First-principles data

| compound | symmetry | case | functional | result |
|---|---|---|---|---|
| ScHfZnIn | P4mm, No. 99 | - | r2SCAN+rVV10 | V/N 19.7 Å3/atom |
| SrPbSSe | P4/mmm | - | MS2 | ΔHf -1.38 eV atom⁻¹ |
| Y4Hf3ZrSb4 | C2/m | - | r2SCAN | V/N 25.1 Å3/atom |
| TaPd | P4/nmm | -1.6% uniaxial strain along [100] | MS-B86bl | theoretical band gap Eg 0.00 eV |